Simulation summary

Compound	Space group	Case	Functional	Remark	Result
ordered InAl$_{0.5}$Ga$_{0.5}$Se$_3$	#1	4 GPa	DFT-PBEsol	without LO-TO splitting	highest Γ-point phonon frequency 413 cm-1
ordered CdS$_{0.5}$Te$_{0.5}$	#31	-	DFT-HSE06	without LO-TO splitting	highest Γ-point phonon frequency 267 cm-1
GaSb$_2$BP$_4$	#6	-	LAK	doubtful: it includes the strain energy of another functional's geometry	E$_f$ -0.1 eV atom⁻¹
Ca$_4$GeSe$_5$	#79	-	DFT-HSE06	-	frequency of the lowest Γ-point optical mode (negative values denote imaginary frequencies) 54.92 cm-1
ZnHg4Se5	I-4	-	DFT-HSE06	doubtful: the gap is so narrow that the bands may be inverted	hole effective mass (harmonic mean over directions) 0.060 m0
ScCoNiB$_2$	#119	lattice fixed to that of YCoNiB$_2$	DFT-r2SCAN	-	avg. NN distance r$_{NN}$ 2.196 Å; average distance from the Sc site to its 16 nearest neighbors 2.891 Å
KHg$_2$InSe$_4$	#23	[100]–[010] shear strain: +1.5%	DFT-r2SCAN	-	avg. NN distance r$_{NN}$ 2.633 Å; minimum distance from Se to its nearest neighbors 2.477 Å; longest Se bond length in the first coordination shell 2.613 Å
La2Co4Si3Ge	Amm2	-	SevenNet-l3i5 (machine-learned potential)	-	isotropic shear modulus μ (Hill approximation) 46.67 GPa; aggregate Young's modulus Y (VRH) 123.7 GPa; frequency of the highest optical mode at Γ in the computed cell 344.7 cm-1; mixing energy relative to LaCo$_2$Ge$_2$ and LaCo$_2$Si$_2$ in the I4/mmm structure -0.742 meV per atom; Poisson's ratio from the Hill-averaged bulk and shear moduli 0.326; polycrystalline longitudinal sound velocity 5.158 km s⁻¹
AuCu$_2$VSe$_4$	#111	-	DFT-HSE06	-	calculated band gap E$_g$ 1.4 eV
Be$_3$MgS$_3$Se	#156	-	DFT-HSE06	-	mass density 2.773 g/cc; avg. NN distance r$_{NN}$ 2.163 Å; lattice constant a 3.606 Å; unit-cell edge length c 12.04 Å; average distance from the Mg site to its 4 nearest neighbors 2.367 Å
ScInCdAl	#47	-	DFT-PBEsol	-	E$_f$ -0.4 eV atom⁻¹
Fr$_2$TlInI$_3$Br	#6	-	mTASK	-	CBM effective mass 0.58 m0
ordered CsK$_{1.5}$Na$_{0.5}$H$_2$F	#5	-	PET-OMAD-S (machine-learned potential)	-	mean atomic volume 23 Å^3/atom
V$_5$Sn	#65	-	PET-OMat-S (machine-learned potential)	-	B$_0$ 164 GPa
Ba$_3$Mg$_2$Zn	#123	-	DFT-r2SCAN	-	E$_f$ -0.1 eV atom⁻¹
Al2B3N5	Imm2	-	DFT-PBEsol	-	polycrystalline shear wave velocity 7.537 km s⁻¹; θ$_D$^el 1265 K